## Ca₂BiNbO₆ (No. 38), Pb_Ca, 1 in 8
PET-OMat-S (machine-learned potential) results
substitution energy: 3.82 eV

## NaScO2 (I41/amd), Mg substituting for Sc, 1 in 8
DFT (r2SCAN) results
substitution energy: 5.05 eV

## GeSi₆C (No. 6), Sb_Ge, 1 in 4
DFT-PBE results
remark: doubtful: it includes the strain energy of another functional's geometry
substitution energy: 0.97 eV

## LiSnCl₃ (No. 161), Mg_Li, 1 in 6
DFT-PBE results
substitution energy: 1.28 eV

## TaGe₂ (No. 153), As_Ge, 1 in 18
MACE-MPA-0 (machine-learned potential) results
substitution energy: 0.17 eV

## Lu₂CaS₄ (No. 141), In_Ca, 1 in 4
DFT-PBE results
substitution energy: 3.50 eV

## CsKAgGaF₆ (No. 216), Ba_Cs, 1 in 4
PBE+D3(BJ) results
remark: doubtful: it includes the strain energy of another functional's geometry
substitution energy: -1.46 eV

## InAlPAs (No. 156), Ge_P, 1 in 9
DFT-PBE results
substitution energy: 1.41 eV

## MgZnSi₂O₆ (No. 146), Bi_Mg, 1 in 4
PET-OMat-S (machine-learned potential) results
substitution energy: 6.90 eV

## Co9S8 (Fm-3m), Ni substituting for Co (6-fold site), 1 in 18
DFT (r2SCAN) results
substitution energy: 0.24 eV

## Hf₃ZrC₄ (No. 166), Ta_Hf (site 2 of 2), 1 in 12
DFT-PBE results
substitution energy: 0.34 eV

## W₃Mo₄ (No. 160), Ta_W (next to 4 Mo and 4 W), 1 in 12
TPSS results
remark: doubtful: it includes the strain energy of another functional's geometry
substitution energy: -0.47 eV